Simulation summary

At the ωB97M-V//ωB97X-D3(BJ) level, gaseous RhCl(NH2) (name: amidochlororhodium) (remark: not checked against measurements) shows a first VDE of the corresponding monoanion of 2.51 eV.

According to PBE0-D3(BJ)//ωB97X-D3(BJ), gaseous Ti(OMe) (name: methoxotitanium) (remark: not checked against measurements) has a first VDE of the corresponding monoanion of 0.66 eV.

At the B2GP-PLYP-D3(BJ)//ωB97X-D3(BJ) level, gaseous SiH2MeCl (name: chloro(methyl)silane) (remark: not checked against measurements; the ion is at best metastable) shows a first VDE of the corresponding monoanion of 1.68 eV.

At the r2SCAN-D4//ωB97X-D3(BJ) level, gaseous ZnEt2(SMe2) (name: (dimethyl sulfide)diethylzinc) (remark: not checked against measurements; more diffuse functions might bind the anion more; the ion is at best metastable) shows an E(neutral) − E(anion) at the optimised anion geometry (weakly bound fragments) of 0.31 eV.

At the PBE0-D3(BJ)//ωB97X-D3(BJ) level, gaseous MnO3Cl (name: chlorotrioxomanganese) (remark: not checked against measurements) shows a first VDE of the corresponding monoanion of 4.17 eV.

At the r2SCAN-D4//ωB97X-D3(BJ) level, gaseous Fe(dmbd)(CO)2 (name: dicarbonyl(2,3-dimethylbutadiene)iron) (remark: not checked against measurements) shows a first VDE of the corresponding monoanion of 2.10 eV.

According to PBE0-D3(BJ)//ωB97X-D3(BJ), gaseous BCl2(OtBu) (name: (tert-butoxy)dichloroborane) (remark: not checked against measurements; the ion is at best metastable) has a first VDE of the corresponding monoanion of 1.41 eV.

According to ωB97M-V//ωB97X-D3(BJ), gaseous WOBr2 (name: dibromooxotungsten) (remark: not checked against measurements) has a first VDE of the corresponding monoanion of 2.14 eV.

According to r2SCAN-D4//ωB97X-D3(BJ), gaseous TaO(NH2)3 (name: triamidooxotantalum) (remark: not checked against measurements; the ion is at best metastable) has a first VDE of the corresponding monoanion of 0.75 eV.

At the r2SCAN-D4//ωB97X-D3(BJ) level, gaseous MnI(CO)3 (name: tricarbonyliodomanganese) (remark: not checked against measurements; probably a little low, as the bonds to iodine come out too short) shows a first VDE of the corresponding monoanion of 2.57 eV.

According to PBE0-D3(BJ)//ωB97X-D3(BJ), gaseous MnI(CO) (name: carbonyliodomanganese) (remark: not checked against measurements; probably a little low, as the bonds to iodine come out too short) has a first VDE of the corresponding monoanion of 1.64 eV.

At the CCSD(T)//ωB97X-D3(BJ) level, gaseous PhCOOH (name: benzoic acid) (remark: not checked against measurements) shows a first VDE of the corresponding monoanion of 0.31 eV.

According to r2SCAN-D4//ωB97X-D3(BJ), gaseous RuOBr (name: bromooxoruthenium) (remark: not checked against measurements; an electronic state is unsure) has a first VDE of the corresponding monoanion of 2.89 eV.

According to r2SCAN-D4//ωB97X-D3(BJ), gaseous SOCl (name: chlorooxosulfur) (remark: not checked against measurements; a ground state's spin is unsure) has a first VDE of the corresponding monoanion of 3.92 eV.

According to r2SCAN-D4//ωB97X-D3(BJ), gaseous BH(OH2) (name: aquahydridoboron) (remark: not checked against measurements; more diffuse functions might bind the anion more) has an E(neutral) − E(anion) at the optimised anion geometry (weakly bound fragments) of 0.25 eV.